rubidium hexaboride in Pm-3m, cubic was studied in r2SCAN meta-GGA, where its polarization contrast in reflectance at 800 nm equals 0 points.